First-principles data

- Si2ON2 (Cmc21), interstitial Cu, in the growth that favours it most, with chemical potentials relative to the elements of 0 eV for Cu: r²SCAN with HSE06 band edges (remark: a lower state may be missing; an unsure finite-size correction; not checked against measurements) formation energy (charge +2, Fermi level at VBM) -0.96 eV
- elementary step Ta(CH3O)4* + * → Ta(CH3O)3* + CH3O* on Si-terminated TaSi2(10-12): harmonic transition-state theory on rev-vdW-DF2 (remark: this method missed its lab check on barriers; the surface itself rearranges) log10 of the reverse rate constant in s⁻¹ at 300 °C, per site at unit coverages 5.2
- methylated amorphous SiO2 (a model of SiOCH), with 2.8 Si-CH3 and 1.4 OH per nm², reaction O-H* + MoCl5 → O-MoCl4* + HCl at a full inhibitor layer of acetic acid (bound by AcOH + OH* → C2H3O2* + H2O; 0.7 per nm²), 1.45 nm² cell, gas at 10 Pa: transition-state theory on r²SCAN+rVV10 (remark: not checked against measurements; one patch of a glass that a learned potential made; the slab may have a lower form; with estimated vibrations) log10 of the net rate per site in s⁻¹ at 250 °C, ignoring competing reactions -16.3, log10 of the net rate per site in s⁻¹ at 400 °C, ignoring competing reactions -12.9, log10 of the net rate per site in s⁻¹ at 550 °C, ignoring competing reactions -10.7
- SiCH3(ads) on Mo(110): optB88-vdW//rev-vdW-DF2 (remark: the same calculation in rev-vdW-DF2 missed its lab check) ΔE_form with CH4, SiH4 and H2 gases as the energy reference -1.25 eV
- gaseous Si(CH2SiMe3)Cl3, name: trichloro(trimethylsilylmethyl)silane: ωB97M-V without VV10//ωB97X-D3(BJ) μ 2.47 D
- aqueous [VO(C6H5O2)(OH)2], tetrahedral, singlet, ligand bound by 1 phenolic O, protonated at phenolic O; ligand, in any protonation state: catecholate: B3LYP-D4/C-PCM with no outer waters bond length from V to the ligand's phenolic O 1.778 Å, bond distance between vanadium and the oxo oxygen 1.575 angstrom, V–O(hydroxide) bond distance 1.777 angstrom
- BaGaGe (P6_3/mmc, hexagonal), r²SCAN geometry: HSE06 + Boltzmann transport with a constant mean free path (remark: the same calculation in r2SCAN missed its lab check) single-band carrier concentration at 295 K from the absolute value of the mean RH 2.13 ×10²² cm⁻³, Hall mobility per nm of mean free path at 295 K 1.14 cm²/Vs
- the gas-phase dissociative electron attachment e⁻ + AlCl2(OtBu) → AlCl2⁻ + OtBu: B2GP-PLYP-D3(BJ)//ωB97X-D3(BJ) (remark: not checked against measurements) thermochemical threshold Eth(0 K) 2.75 eV
- isolated system of one neutral nitrogen atom and one neutral lutetium atom, head-on impact, CM-frame energies, lowest electronic state obtained: scalar-relativistic r²SCAN (remark: not checked against measurements) classical turning point at 1 eV 1.400 angstrom, classical turning point at 3 eV 1.344 angstrom, classical turning point at 10 eV 1.218 angstrom, classical turning point at 30 eV 1.050 angstrom, classical turning point at 100 eV 0.844 angstrom, classical turning point at 300 eV 0.653 angstrom
- Li4RhH5 (I4/mmm), r2SCAN structure: HSE06 Fermi velocity averaged over the Fermi surface 7.49 ×10⁵ m/s
- yttrium- and scandium-doped Pca2_1 Hf0.5Zr0.5O2 with the two dopants on 3.12% and 3.12% of the cation sites respectively and 1.56% of the O sites vacant for charge compensation, fully relaxed, single Hf15Zr15YScO63 SQS: r2SCAN (remark: not checked against measurements) tr(ε∞)/3 4.81
- second transition state in the aqueous cleavage of the In-O bond of In(OH)2(H2O)-OIn(OH)2(H2O) (a cluster model of In2O3) by two HF, 3 further explicit waters, etchant at 1 mol/L, its parts already together, a path on which the metal first binds the new group; at this point: In-O breaks: ωB97M-V/SMD//B3LYP-D4 Wiberg index of the scissile In–O bond to the leaving group 0.07, partial charge on the central In from IAO population analysis 1.66 e, IAO charge on the leaving O -0.91 e
- elementary step cyclo[CH2CH2CHCHCH]* → c-C5H6* + H* on CoSi(100) (Co/Si termination): rev-vdW-DF2 TS C···H distance (bond cleavage) 1.53 angstrom, magnitude of the TS imaginary frequency with the slab atoms held fixed 747 cm-1, q_ads(TS), net Bader charge -0.72 e, ZPE difference between transition state and initial state -0.16 eV
- F substituting for O in a TiN(111)/monoclinic HfO2(001)/TiN(111) stack, 2.2 Å from the terminating plane of the electrode at interface 1, local bonding 2 Hf + 1 Ti, density per area 6.3×10¹³ cm⁻²: PBEsol (remark: one site in one model; not checked against measurements) defect formation energy at the electrode Fermi level, referenced to F2 and O2 molecules 0.81 eV
- substitutional Ru impurity at a lattice site 3.7 Å beneath the (100) surface of Rh: rev-vdW-DF2 Ru height above the topmost atoms of the clean surface -3.74 angstrom, deviation of the ruthenium atom from the regular lattice position 0.01 angstrom, nearest Ru–Rh separation 2.68 angstrom, QTAIM charge of Ru 0.21 e, largest host-lattice atomic displacement u_max 0.02 angstrom
- Al_Zr in the TiN(001)/m-ZrO2(010)/TiN(001) stack with 5.5 excess O per nm², N = 9.2×10¹³ cm⁻², m-ZrO2 site coordinated to 7 O, 3.4 Å from the electrode's outermost plane at interface 1: PBEsol (remark: one site in one model; the defect moves or rebonds away from this site; includes a wider rearrangement of the stack; not checked against measurements) formation energy at the electrode's Fermi level, against fcc Al and hcp Zr 1.69 eV
- gas-phase reaction SOCl2 → SCl2 + O: a collision-limit estimate on PBE0-D3(BJ) (remark: not checked against measurements) log10 k∞ (s⁻¹), upper bound, 200 °C -30.2, log10 k∞ (s⁻¹), upper bound, 300 °C -22.0, log10 k∞ (s⁻¹), upper bound, 400 °C -16.2
- clean Ru(0001), surface Ru atom (bonded to 9 Ru, and to C of the adsorbate; 0.1 Å above the adsorbate-free surface's top heavy atom) beside intact adsorbed CO2, adsorbate coverage of 0.99 per nm²: PBEsol ΔSCF on r²SCAN+rVV10 geometries Ru 3d5/2 core-level binding energy relative to EF (calibrated against one experimental peak) 279.72 eV, Ru 3d5/2 relative binding energy (substrate line set to zero) -0.27 eV
- gas-phase DEA reaction SnH2(CO) + e⁻ → SnH(CO)⁻ + H: r²SCAN-D4//ωB97X-D3(BJ) (remark: not checked against measurements) thermochemical threshold Eth(0 K) 1.08 eV
- fourth transition state in the aqueous cleavage of the Si-O bond of SiF3-OSi(OH)3 (a cluster model of SiO2) by water (helped by H2PO4⁻), 3 further explicit waters, etchant at 1 mol/L, associative path; at this point: Si-O breaks: B3LYP-D4/C-PCM Si–O distance to the leaving group 2.180 angstrom, unsigned wavenumber of the imaginary mode 137 cm-1
- zinc blende Al0.67Sc0.33N doped with 4.17% La on the cation sites, fully relaxed, single Al30Sc16La2N48 SQS: r²SCAN+rVV10 effective coordination number of aluminum 4.0, average bond distance of Al to its bonded neighbors 1.917 angstrom, effective coordination number of scandium 4.0, average bond distance of Sc to its bonded neighbors 2.079 angstrom, effective coordination number of lanthanum 4.0, average bond distance of La to its bonded neighbors 2.312 angstrom
- copper at the coincidence-lattice interface of iridium (111) with the titanium-terminated (111) face of TiN, area per solute 1.02 nm², supercell with 16:13 surface cells, rotation angle 13.9°, in-plane strains in TiN of 0.8% and 0.8%: PBEsol (remark: the same calculation in r2SCAN missed its lab check; an idealized interface, with no sites tried inside the TiN; the conductor would break within itself first) change in Griffith work of interfacial separation per solute atom (Rice-Wang, negative if embrittling), solute on the iridium fracture surface -0.23 eV
- aqueous complexation reaction [Y(H2O)8]3+ + NH2OH = [Y(NH2OH)(H2O)7]3+ + H2O, ligand, in any protonation state: hydroxylamine: ωB97M-V/SMD//B3LYP-D4 with 12 explicit outer waters (remark: this method missed its lab check; the method's mean absolute error on like measurements is 1.8 log units) common logarithm of the equilibrium binding constant at 25 °C 3.3, standard reaction Gibbs energy at 25 °C -18.9 kJ mol⁻¹
- anatase TiO2 with 1 Sn for Ti in 8 formula units, (001) film at +2% biaxial strain, space group P2, the ideal anatase cell's axes a ≤ b: r²SCAN+rVV10 (remark: this method missed its lab check; functionals disagree on whether it's polar; r2SCAN+rVV10 missed a lab check of how strain shifts anatase's soft mode) a-axis soft-mode frequency 91 cm-1, soft phonon frequency for polarization along b 91 cm-1, soft phonon frequency for polarization along c 311 cm-1, relative weight of the soft mode in the phonon part of the permittivity (E ∥ a) 0.22, soft-mode dielectric strength normalised to the sum over all polar phonons (E ∥ b) 0.22, soft-mode dielectric strength normalised to the sum over all polar phonons (E ∥ c) 0.20